Calculated properties

InGaP$_{2}$ (Pmn2$_{1}$), (110) surface plane, 3.6 Å thin film by PBE+D3(BJ) -> electron affinity (EA) 4.33 eV
GaTe, nanosheet by r2SCAN+rVV10 -> electron affinity (EA) 3.85 eV
gamma-TaNO, (001) surface plane, 6.4 Å thin film by GGA-PBEsol -> electron affinity (EA) 4.18 eV
GaAl$_{4}$P$_{3}$As$_{2}$ (R3m), (11$\bar{2}$0) surface plane, 5.9 Å thin film by WC -> electron affinity (EA) 5.07 eV
Mg$_{2}$CdZnO$_{4}$ (R$\bar{3}$m), (11$\bar{2}$0) surface plane, 6.1 Å thin film by GGA-PBEsol -> electron affinity (EA) 4.20 eV
Pb$_{5}$S$_{4}$Se (C2/m), (100) surface plane, 12.3 Å thin film by PW91 -> electron affinity (EA) 3.84 eV
NbAs (I41md), (110) surface, 8.5 Å film by r²SCAN -> electron affinity (EA) 3.99 eV
In$_{4}$GaSb$_{5}$ (I$\bar{4}$m2), (100) surface plane, 7.0 Å thin film by GGA-PBE -> electron affinity (EA) 4.31 eV
BiInSe$_{3}$ (R3m), nanosheet, layer count 1 by DFT-LDA (remark: doubtful) -> electron affinity (EA) 4.90 eV
PbSi$_{2}$C$_{3}$ (Imm2), (100) surface plane, 6.5 Å thin film by HSE -> electron affinity (EA) 4.51 eV
MgO (Fm-3m), (110) surface, 7.4 Å film by HSE06@PBE -> electron affinity (EA) 2.41 eV [experiment: MgO (Fm-3m): electron affinity = 1.2 eV]
W$_{4}$S$_{3}$O$_{5}$, neutral sulfur monovacancy (site 1 of 2) in a sheet, periodic cell with 36 atoms by PBEsol0 (remark: doubtful) -> electron affinity (EA) 3.92 eV